First-principles data

| Formula | Space group | Case | Theory | Result |
|---|---|---|---|---|
| PdSnBi2 | Cmmm, no. 65 | - | r2SCAN meta-GGA | minimum optical phonon frequency ω_min at the Γ point (imaginary modes negative) 29.49 1/cm |
| Ga3B2As4Sb | R3m, no. 160 | - | DFT (PBEsol) | minimum optical phonon frequency ω_min at the Γ point (imaginary modes negative) 45.86 1/cm |
| Ta3ZrW2 | P4/mmm, no. 123 | under uniaxial strain of +3% in the [001] direction | PET-OMAD-S (machine-learned potential) | minimum optical phonon frequency ω_min at the Γ point (imaginary modes negative) 62.89 1/cm |
| Ga2Al3P5 | I-4m2, no. 119 | keeping the Ga2Al3As5 lattice | PET-MAD-S 1.6 (machine-learned potential) | minimum optical phonon frequency ω_min at the Γ point (imaginary modes negative) 78.12 1/cm |
| Hg2Be2SSe3 | P3m1 | - | DFT (PBEsol) | minimum optical phonon frequency ω_min at the Γ point (imaginary modes negative) 13.92 1/cm |
| MnCo3 | Pm-3m, no. 221 | - | r2SCAN meta-GGA | minimum optical phonon frequency ω_min at the Γ point (imaginary modes negative) 204.4 1/cm |
| CuFe | Cmmm, no. 65 | - | DFT (PBEsol) | minimum optical phonon frequency ω_min at the Γ point (imaginary modes negative) 178.4 1/cm |
| Mg2Zn3Se5 | I-4m2, no. 119 | - | r2SCAN meta-GGA | minimum optical phonon frequency ω_min at the Γ point (imaginary modes negative) 45.67 1/cm; ε_∞ (isotropic average) 5.431; n_∞ (orientational average) 2.330 |
| dithallium telluride | P-3m1, no. 164 | - | DFT (PBEsol) | minimum optical phonon frequency ω_min at the Γ point (imaginary modes negative) 58.88 1/cm |
| Nb4V2C3 | P31m, no. 157 | - | DFT (PBEsol) | minimum optical phonon frequency ω_min at the Γ point (imaginary modes negative) 166.9 1/cm; phonon-limited basal-plane resistivity at room temperature 47.02 uOhm cm; 300 K lattice-scattering resistivity along c 41.22 uOhm cm; total EPC strength λ 0.390; mean free path of electrons at room temperature 5.413 nm |
| MgZnSi2P4 | I-4 | - | PET-MAD-S 1.6+D3(BJ) (machine-learned potential) | minimum optical phonon frequency ω_min at the Γ point (imaginary modes negative) 112.9 1/cm; average lattice thermal conductivity at room temperature 19.50 W m⁻¹ K⁻¹; phonon thermal conductivity κ_ph in the plane normal to c at room temperature 19.94 W m⁻¹ K⁻¹; κ_L,c(300 K) 18.60 W m⁻¹ K⁻¹; average lattice thermal conductivity of the isotopically pure crystal at room temperature 20.18 W m⁻¹ K⁻¹ |
| Mn2NiPt9 | P-3m1, no. 164 | - | r2SCAN meta-GGA | minimum optical phonon frequency ω_min at the Γ point (imaginary modes negative) -33.73 1/cm |
| Cd2HfO4 | C2/m, no. 12 | (001) in-plane biaxial strain of +0.75% | PET-MAD-S 1.6 (machine-learned potential) | minimum optical phonon frequency ω_min at the Γ point (imaginary modes negative) 58.83 1/cm |
| Pd2PtSn | P4/mmm | -4.5% biaxial strain in the (001) plane, other dimensions held | DFT (PBEsol) | minimum optical phonon frequency ω_min at the Γ point (imaginary modes negative) 117.3 1/cm |
| aluminium sulphide | C2/m, no. 12 | - | r2SCAN meta-GGA | minimum optical phonon frequency ω_min at the Γ point (imaginary modes negative) 83.56 1/cm |
| Ni2CuIn | P4/mmm, no. 123 | - | SevenNet-l3i5 (machine-learned potential) | minimum optical phonon frequency ω_min at the Γ point (imaginary modes negative) 123.7 1/cm |
| NiAs-type SnCu | P63/mmc, no. 194 | under biaxial strain of +2.4% in the (10-10) plane, other dimensions fixed | HSE03 | minimum optical phonon frequency ω_min at the Γ point (imaginary modes negative) 87.73 1/cm |
| Fe3Ge | Pm-3m | - | SevenNet-0 (machine-learned potential) | minimum optical phonon frequency ω_min at the Γ point (imaginary modes negative) 67.19 1/cm |
| SrGaAs | P3m1, no. 156 | - | r2SCAN meta-GGA | minimum optical phonon frequency ω_min at the Γ point (imaginary modes negative) 118.0 1/cm; average lattice thermal conductivity at room temperature 5.261 W m⁻¹ K⁻¹; phonon thermal conductivity κ_ph in the plane normal to c at room temperature 5.611 W m⁻¹ K⁻¹; κ_L,c(300 K) 4.562 W m⁻¹ K⁻¹; average lattice thermal conductivity of the isotopically pure crystal at room temperature 5.281 W m⁻¹ K⁻¹ |
| Zn2SSe | P-4m2, no. 115 | under 4.5 GPa | MACE-MPA-0 (machine-learned potential) | minimum optical phonon frequency ω_min at the Γ point (imaginary modes negative) 55.97 1/cm |
| CsAgLi2Sn2S4 | Cm, no. 8 | - | DFT (PBEsol) | minimum optical phonon frequency ω_min at the Γ point (imaginary modes negative) 30.94 1/cm; ε_∞ (isotropic average) 5.857; n_∞ (orientational average) 2.420 |
| Ti4ZnInO2 | P-6m2, no. 187 | (10-10) in-plane biaxial strain of +2.4% | r2SCAN meta-GGA | minimum optical phonon frequency ω_min at the Γ point (imaginary modes negative) 65.66 1/cm |
| LiIrBi2O6 | R3, no. 146 | - | r2SCAN meta-GGA | minimum optical phonon frequency ω_min at the Γ point (imaginary modes negative) 91.75 1/cm |
| Ta2NbRu6Pt3 | C2/m, no. 12 | under 4 GPa | SevenNet-0 (machine-learned potential) | minimum optical phonon frequency ω_min at the Γ point (imaginary modes negative) 57.63 1/cm |